Compound & Case & Functional & Remark & Result \\
\hline
amorphous HfO$_2$ film surface with an areal OH density of 6.7/nm² & butyltrihydroxysilane adsorbed, surface cell area 1.19 nm² & transition-state theory on ωB97M-V//r2SCAN+rVV10 & not checked against measurements; one patch of a glass that a learned potential made & Arrhenius E$_a$ for molecular desorption at 250 °C 1.88 eV; log10[k$_{des}$,mol (s⁻¹)] at 150 °C -1.9; log10[k$_{des}$,mol (s⁻¹)] at 250 °C 2.4; log10[k$_{des}$,mol (s⁻¹)] at 350 °C 5.3; log10[k$_{des}$,mol (s⁻¹)] at 450 °C 7.4 \\
amorphous SiO$_2$ film surface with an areal OH density of 4.1/nm² & MoCl5 adsorbed on a full inhibitor layer of tris(dimethylamino)(methyl)silane (bound by SiMe(NMe2)3 + H* → SiC5H15N2* + C2H7N; 1.4 per nm²), surface cell area 1.45 nm² & transition-state theory on optB88-vdW//r2SCAN+rVV10 & not checked against measurements; one patch of a glass that a learned potential made; the adsorbed precursor is ionized, so this holds only at about one per cell; the slab has a lower form; with estimated vibrations & Arrhenius E$_a$ for molecular desorption at 400 °C 0.84 eV; log10[k$_{des}$,mol (s⁻¹)] at 250 °C 8.5; log10[k$_{des}$,mol (s⁻¹)] at 400 °C 10.3; log10[k$_{des}$,mol (s⁻¹)] at 550 °C 11.4 \\
a-Si$_3$N$_4$ slab terminated by NH$_2$ (4.3 nm⁻²) and NH (4.3 nm⁻²) & tetrakis(ethylmethylamido)hafnium adsorbed on a full inhibitor layer of acetic acid (bound by AcOH + NH2* → C2H3O2* + NH3; 4.3 per nm²), less one molecule per cell,, surface cell area 1.16 nm² & transition-state theory on HSE06-D3(BJ)//r2SCAN+rVV10 & not checked against measurements; crowded by its periodic images; one patch of a glass that a learned potential made; the slab has a lower form; with estimated vibrations & Arrhenius E$_a$ for molecular desorption at 250 °C 1.11 eV; log10[k$_{des}$,mol (s⁻¹)] at 150 °C 9.1; log10[k$_{des}$,mol (s⁻¹)] at 250 °C 11.6 \\
clean Ru(0001) & tetrakis(dimethylamido)hafnium adsorbed on a full inhibitor layer of diethyl sulfide (bound by Et2S → C2H5S* + C2H5*; 2.5 per nm²), less one molecule per cell,, surface cell area 1.57 nm² & transition-state theory on optB88-vdW//r2SCAN+rVV10 & not checked against measurements; with estimated vibrations & Arrhenius E$_a$ for molecular desorption at 250 °C 1.25 eV; log10[k$_{des}$,mol (s⁻¹)] at 150 °C 4.2; log10[k$_{des}$,mol (s⁻¹)] at 250 °C 7.1; log10[k$_{des}$,mol (s⁻¹)] at 350 °C 9.0 \\
bare W(110) & MoO2Cl2 adsorbed on a full inhibitor layer of 3-hexyne (bound by hexyne → C6H9* + ½ H2; 3.4 per nm²), 1.48 nm² cell & transition-state theory on optB88-vdW//r2SCAN+rVV10 & not checked against measurements; with estimated vibrations & Arrhenius E$_a$ for molecular desorption at 400 °C 0.53 eV; log10[k$_{des}$,mol (s⁻¹)] at 250 °C 11.3; log10[k$_{des}$,mol (s⁻¹)] at 400 °C 12.5; log10[k$_{des}$,mol (s⁻¹)] at 550 °C 13.2 \\
amorphous Al$_2$O$_3$ film surface with an areal OH density of 7.2/nm² & H2O adsorbed on a full inhibitor layer of ethanol (bound by EtOH + OH* → C2H5O* + H2O; 5.4 per nm²), surface cell area 1.11 nm² & transition-state theory on ωB97M-V//r2SCAN+rVV10 & r2SCAN+rVV10 missed its lab check on layers' densities and losses; one patch of a glass that a learned potential made; the reference surface relaxed to a lower form; the slab has a lower form & Arrhenius E$_a$ for molecular desorption at 250 °C 0.73 eV; log10[k$_{des}$,mol (s⁻¹)] at 150 °C 7.4; log10[k$_{des}$,mol (s⁻¹)] at 250 °C 9.1; log10[k$_{des}$,mol (s⁻¹)] at 350 °C 10.2; log10[k$_{des}$,mol (s⁻¹)] at 450 °C 11.0 \\
bare Cu(111) & (cyclopentadienyl)tris(dimethylamido)hafnium adsorbed on a full inhibitor layer of pyrrole (bound by pyrrole → C4H4N* + ½ H2; 4.0 per nm²), 1.48 nm² cell & transition-state theory on r2SCAN+rVV10 & not checked against measurements; with estimated vibrations & Arrhenius E$_a$ for molecular desorption at 250 °C 0.81 eV; log₁₀ of the Arrhenius prefactor for desorption of the intact molecule, in s⁻¹, at 250 °C 19.1; log10[k$_{des}$,mol (s⁻¹)] at 150 °C 9.5; log10[k$_{des}$,mol (s⁻¹)] at 250 °C 11.3; log10[k$_{des}$,mol (s⁻¹)] at 350 °C 12.6 \\